[RPBE] cubic RuSi₂ (Fm3̄m): average volume per atom = 15.5 Å³/atom
[r2SCAN+SOC] Ca3Ga8 (Immm): near-Fermi-level density of states (DOS, window half-width ≈ 0.4 eV) = 0.311 states/eV per atom